First-principles data

When AlI<sub>4</sub>* → AlI<sub>3</sub>* + I* on Al/Sc-terminated Al<sub>3</sub>Sc(111) is calculated with RPBE//rev-vdW-DF2 (remark: further bonds break past the saddle), the activation energy (E<sub>a</sub>) relative to the adsorbed reactant state is 0.29 eV.